Simulation summary

E-phase NiTiSi, neutral Si vacancy (VSi), 24-atom cell, from the pure elements
functional: MACE-MPA-0 (machine-learned potential)
formation energy: 3.58 eV

ordered Mg₀.₂Cd₀.₈Se₀.₄Te₀.₆ (#8), neutral antisite Te on the Cd sublattice (TeCd) (site 4 of 4), 30-atom cell, from the pure elements
functional: DFT-HSE06
formation energy: 2.74 eV

La2Se3 (P21/m), As substituting for Se (4-fold site), 1 in 24
functional: r²SCAN+rVV10
substitution energy: 2.52 eV

Pb4CdS5 (I4/m)
functional: DFT-PBEsol
electron effective mass: 0.20 electron masses